First-principles data

NiSe2O7 (space group P21)
functional: r2SCAN+U+rVV10
largest atomic moment: 1.72 μB
magnetisation: 0.00 T
lead of parallel spins over the best other order: -7 meV per magnetic atom